DFT results

We ran HSE on Cu5TeCl3 (space group R3m) and found that its calculated least direct gap is 1.34 eV.
We ran HSE on AgGeIO6 (space group P312) and found that its calculated least direct gap is 2.44 eV.
When Ba2LaNbO6 (space group P21/c) is calculated with r²SCAN, the calculated least direct gap is 3.71 eV.
We ran HSE06+D3 on HgCl2 (space group P-3m1) and found that its calculated least direct gap is 3.52 eV, its density is 6.03 g/cm³ and its energy above competing phases is 46 meV/atom. Experimentally, HgCl2 (Pnma) has a band gap of 4.4 eV and a density of 5.44 g/cm³.
We ran HSE on LuSnSbO6 (space group P21/c) and found that its calculated least direct gap is 3.17 eV.
When Pb2ZnTeO6 (space group R-3) is calculated with HSE, the calculated least direct gap is 3.50 eV.
We ran r²SCAN+rVV10 on TlSc2InS4 (space group R-3m) and found that its calculated least direct gap is 1.79 eV.
When SrAlSiH (space group P3m1) is calculated with HSE, the calculated least direct gap is 1.73 eV.
When LuCuO2 (space group R-3m) is calculated with HSE, the calculated least direct gap is 4.09 eV.
When Cs2Mg2(SO4)3 (space group P213) is calculated with HSE, the calculated least direct gap is 7.96 eV.
When KLiWO4 (space group P63) is calculated with HSE, the calculated least direct gap is 6.24 eV.
We ran HSE on NeWS2 (space group P-6m2) and found that its calculated least direct gap is 2.32 eV.
When Sc3Te4Cl (space group C2/m) is calculated with HSE, the calculated least direct gap is 0.82 eV.
We ran HSE on Tl2Cd3Cl8 (space group R-3m) and found that its calculated least direct gap is 4.75 eV.
When kyanite-type Al2GeO5 (space group P-1) is calculated with HSE, the calculated least direct gap is 6.06 eV and the calculated band gap with spin-orbit coupling is 5.99 eV.
When CALYO (space group I4mm) is calculated with r²SCAN, the calculated least direct gap is 4.66 eV.